orthorhombic NbZr3N4 in Cmmm, [001], [100] shear strain component = +6.75%
functional: PBE
density of states within about 0.2 eV of the Fermi level: 0.399 states/eV per atom
energy relative to the unstrained cell: 38.04 meV/atom
shear stress: 15.50 GPa